Simulation summary

Crystal; Symmetry; System; Method; Remark; Result
Ag3Sn2Ge3P6; I-43m; temperature: 600, bands: hse06, carriers: holes, doping: 19; r2SCAN's bands fitted to HSE06's (with spin-orbit coupling); -; HSE06 band gap of the underlying bands, including spin–orbit coupling 0.46 eV
tetragonal ScGeO(100) surface; P4/nmm; -; DFT-PBEsol; -; E_surf 1.1 J m-2
cubic Ag6Mg7Al4Se16; I-43m; -; r2SCAN+rVV10; -; formation enthalpy -0.9 eV/atom
orthorhombic ordered PbTe0.5S0.5; Pmn21; temperature: 900, bands: hse06, carriers: holes, doping: 19; strained cells' stresses (r2SCAN); -; P-wave modulus M as provided to AMSET 63 GPa
orthorhombic BaGa4Te7; Pmn21; -; DFT-HSE06; -; calculated energy gap 1.6 eV
monoclinic arsenic(III) selenide(101) surface; C2/m; -; r2SCAN+rVV10; -; E_surf 0.2 J m-2
hexagonal SrAg4Au; P-6m2; -; DFT-r2SCAN; -; atomic volume 22 Å3/atom
trigonal KPrCd2S4; P-3m1; carriers: electrons; full matrix elements in PBEsol, on HSE06's bands; -; electron mobility calculated with full electron–phonon matrix elements 150 cm² V⁻¹ s⁻¹
hexagonal ScGaO3; P63cm; temperature: 300; DFT-HSE06; -; "largest principal value of the lattice thermal conductivity tensor at 300 K (HSE06, phonon BTE) 12.12 W/(m·K); average lattice thermal conductivity without isotope scattering at 300 K from the Boltzmann transport equation using HSE06 12.08 W/(m·K); fractional four-phonon scattering rate Γ4/Γ_tot of heat-carrying phonons at 300 K from the HSE06 Boltzmann transport equation (BTE) 3.9 %; MFP below which phonons contribute 50% of κ_lat at 300 K (HSE06, BTE) 53.3 nm; κph(300 K) along a from HSE06 Boltzmann transport calculations 11.77 W/(m·K); BTE-calculated LTC along the b axis at 300 K using HSE06 11.77 W/(m·K)"
orthorhombic Mn2NTe; Cmcm; -; DFT-r2SCAN; the magnetic order is undecided; magnetization M 0.1 μB per atom
trigonal rubidium tellurite; P-3; -; DFT-r2SCAN; -; formation enthalpy -1.6 eV/atom
Sc2SnO4; Pnma; -; B3LYP; -; "calculated direct gap Eg^dir 3.88 eV; bandgap calculated with spin–orbit coupling (SOC) 3.74 eV; ρ 4.88 g cm⁻³; energy relative to competing phases 193 meV per atom"